formula & space group & system & theory & result \\
\hline
AuSiY & P-6m2 & neutral $\mathrm{Si_{Au}}$ defect, 36-atom simulation cell & HSE06 & DOS within ~0.4 eV of E$_F$ 0.388 states/eV per atom \\
epsilon-Al$_8$Fe$_5$ & - & $\mathrm{Ti_{Fe}}$ defect (12-fold site), 1/10 substitution & PBEsol & DOS within ~0.4 eV of E$_F$ 0.645 states/eV per atom; DOS spin polarization near E$_F$ -39.68 %; total spin moment m$_s$ of the cell 11.43 μ_B; largest local spin magnetic moment μ$_{spin}$ 1.815 μ_B \\
Mg$_2$NSnY & P4/mmm & - & PBEsol & DOS within ~0.4 eV of E$_F$ 0.100 states/eV per atom \\
SrIrNiZn & R3m & neutral Sr vacancy, 32-atom cell & HSE06 & DOS within ~0.4 eV of E$_F$ 0.357 states/eV per atom \\
Co$_3$Se$_2$Sn$_2$ & R-3m & - & optB88-vdW & DOS within ~0.4 eV of E$_F$ 0.637 states/eV per atom; DOS spin polarization near E$_F$ 10.09 % \\
S$_7$SeTaW$_3$ & Pm & neutral $\mathrm{Vac_{W}}$ defect (next to 4 S and 2 Se), 24-atom simulation cell & HSE06+D3(BJ) & DOS within ~0.4 eV of E$_F$ 0.257 states/eV per atom \\
GeSbTe$_3$ & - & $\mathrm{S_{Te}}$ defect (next to 1 Ge and 2 Sb) in a sheet, 4.17% S-doped & PBEsol & DOS within ~0.4 eV of E$_F$ 0.465 states/eV per atom \\
Ba$_3$O$_7$Ta$_2$ & I4/mmm & neutral $\mathrm{Vac_{Ta}}$ defect, 24-atom simulation cell & PBEsol & DOS within ~0.4 eV of E$_F$ 0.351 states/eV per atom \\